Computed values

At the DFT (LDA) level, Ca6SnPbNF (No. 216) shows a formation enthalpy of -1.58 eV atom⁻¹.
According to PET-MAD-S 1.6 (machine-learned potential), ordered Mg0.8Zn0.2Te (No. 160) has a formation enthalpy of -0.98 eV atom⁻¹.
According to DFT-PBEsol, La2Sc2AlN5 (No. 160) has a formation enthalpy of -1.38 eV atom⁻¹.
At the vdW-DF2 level, Hf3Te2 (No. 139) shows a formation enthalpy of -0.47 eV atom⁻¹.
At the DFT-r2SCAN level, Ta2VSi2Ge (No. 65) shows a formation enthalpy of -0.17 eV atom⁻¹.
At the DFT-PBEsol level, Tl2Ga2S3Se (Cm) (remark: doubtful: it includes the strain energy of another functional's geometry) shows a formation enthalpy of -0.55 eV atom⁻¹.
According to DFT-HSE06, ZrNb2AlC2 (P63/mmc) (remark: doubtful: it includes the strain energy of another functional's geometry) has a formation enthalpy of -0.79 eV atom⁻¹.
At the DFT (LDA) level, CsClF6 (No. 166) shows a formation enthalpy of -1.52 eV atom⁻¹.